DFT results

PBEsol predicts that As1 Ga1 In3 P1 Sb2 [#6] has a mixing enthalpy with respect to Pm GaIn₃P₃As and Pm GaIn₃Sb₃As of 25.33 meV/atom.
OFR2 predicts that As2 Ga2 In6 P1 Sb5 [#8] (remark: doubtful: it includes the strain energy of another functional's geometry) has a mixing enthalpy with respect to Pm GaIn₃P₃As and Pm GaIn₃Sb₃As of 14.96 meV/atom.